| formula | space group | system | theory | remark | result |
|---|---|---|---|---|---|
| hexagonal Mn₅Fe | P6̄2m | +2.25% shear strain between [11-20] and [1-100] | MEAM (force field) | - | E(ε) − E(0) 0.758 meV/atom; shear stress component 0.877 GPa |
| Ga4AlAs4N | P1 | - | HSE06 | doubtful: it includes the strain energy of another functional's geometry | enthalpy of mixing ΔH_mix from the I4̄ end members Ga₄AlN₅ and Ga₄AlAs₅ 97.32 meV/atom |
| cubic Be₂RuH₆ | Fm3̄m | - | r2SCAN | - | volume per atom 6.1 A^3/atom |
| tetragonal Pb₄GeS₃Se₂ | I4mm | - | PBEsol | doubtful: the gap is so narrow that the bands may be inverted | orientationally averaged effective hole mass (harmonic average) 0.221 m₀ |
| orthorhombic Pb₂HgS₃ | Cmcm | - | HSE06 | - | calculated min. direct gap 1.453 eV |
| SrSc2O4 | Fd-3m | - | BLYP | - | formation energy -3.67 eV per atom |
| orthorhombic ZrSiC₂ | Pmn2₁ | - | r2SCAN | - | volume per atom 11.8 A^3/atom |
| Pt5Pd | Cmmm | +1.5% shear strain between [001] and [100] | r2SCAN | - | electronic DOS in a window of about ±0.2 eV centered on the Fermi energy 1.708 states/eV per atom; E(ε) − E(0) 0.716 meV/atom; shear stress component 1.036 GPa |